Calculations on WTi4C4N in R-3m with r2SCAN yield a ΔH_f of -1.00 eV/atom.
Calculations on AlPt8IrCo4Fe2 in P4/mmm with r2SCAN yield a ΔH_f of -0.29 eV/atom.
Calculations on ordered Sn0.5Ge0.5Te in Pmn21 with optB86b-vdW yield a ΔH_f of -0.15 eV/atom.
Calculations on Fe3AlSi2 in P6/mmm with r2SCAN yield a ΔH_f of -0.21 eV/atom.
Calculations on NdSiTe in P4/nmm with r2SCAN+rVV10 yield a ΔH_f of -0.90 eV/atom.
With r2SCAN+rVV10, we obtain for In8BeZn4CdPbSe20 in P1 a ΔH_f of -0.68 eV/atom.
With r2SCAN, we obtain for Sn2Ga4Cu3Ni8Ge2 in Pm a ΔH_f of -0.22 eV/atom.
Calculations on CuPt8Ni3 in P-3m1 with r2SCAN yield a ΔH_f of -0.14 eV/atom.
With r2SCAN, we obtain for FeSi16H12 in P-1 a ΔH_f of 0.11 eV/atom.
Calculations on ordered Mg0.2Cd0.8O in I4/m with r2SCAN yield a ΔH_f of -1.56 eV/atom.
Measurements on ZrSrO3 (Pnma) find a formation enthalpy of -422.6 kcal/mol (298 K). With r2SCAN, we obtain for ZrSrO3 in Pnma a ΔH_f of -3.59 eV/atom.
With PBE0, we obtain for Rb2HfO2(O2) in C2/c a ΔH_f of -2.19 eV/atom.
With HSE06+D3, we obtain for AlLiRb2As2 in Ibam a ΔH_f of -0.78 eV/atom.
With r2SCAN, we obtain for AlGa2Ni2 in P-3m1 a ΔH_f of -0.51 eV/atom.
With r2SCAN+rVV10, we obtain for WCu2Te4 in P-42m a ΔH_f of -0.04 eV/atom.
With r2SCAN, we obtain for AuBeAl in F-43m a ΔH_f of -0.17 eV/atom.
Calculations on Au2Ta3B4 in Immm with r2SCAN yield a ΔH_f of -0.53 eV/atom.
With r2SCAN, we obtain for Ga2Pt3Si4 in Imm2 a ΔH_f of -0.54 eV/atom.
Calculations on NbLu3O7 in Cm with r2SCAN yield a ΔH_f of -3.60 eV/atom.
With r2SCAN, we obtain for NbScO4 in C2/m a ΔH_f of -3.34 eV/atom.
Calculations on K2CoSi3O9 in P63/m with r2SCAN+U yield a ΔH_f of -2.46 eV/atom.
With HSE06, we obtain for La3YO9 in P-1 a ΔH_f of -2.69 eV/atom.
Calculations on PbNi14Nb4Sb2 in I4/mmm with r2SCAN yield a ΔH_f of -0.20 eV/atom.
Calculations on Ni6Al2O9 in P-31m with HSE06 yield a ΔH_f of -1.92 eV/atom.
Calculations on La6Cu16Al7 in Fm-3m with r2SCAN yield a ΔH_f of -0.27 eV/atom.
With r2SCAN, we obtain for Zr8PdP4Se8 in R-3m a ΔH_f of -1.48 eV/atom.
With r2SCAN, we obtain for Ag4TiSiS6 in P3 a ΔH_f of -0.56 eV/atom.
Calculations on Al3Sr in Cmcm with r2SCAN yield a ΔH_f of -0.27 eV/atom.
Calculations on ordered Ba0.75Ca0.25UPt2 in Cmm2 with r2SCAN yield a ΔH_f of -0.85 eV/atom.
With r2SCAN, we obtain for AlCo6Si in P4/mmm a ΔH_f of -0.24 eV/atom.
With r2SCAN, we obtain for Ta3HfCu3O12 in R3 a ΔH_f of -2.42 eV/atom.
With r2SCAN, we obtain for PtTa2 in P4/nmm a ΔH_f of -0.47 eV/atom.